Simulation summary

monoclinic Tl2Ca3(CN2)4 [#12]; r²SCAN+rVV10; E_form -0.7 eV atom⁻¹
monoclinic Mn3Fe2B2 [#15]; r2SCAN; E_form -0.2 eV atom⁻¹